| formula | space group | system | theory | result |
|---|---|---|---|---|
| Ag-In compound AgIn2 | I4/mmm | - | RPBE | electronic density of states near the Fermi level (within about 0.2 eV) 0.444 states/eV per atom; mean carrier speed at the Fermi energy 10.84 10⁵ m/s |
| MnFe2Co4Ni5 | Pmmm | at 12 GPa | AM05 | magnetic moment per atom 1.2 Bohr magnetons per atom |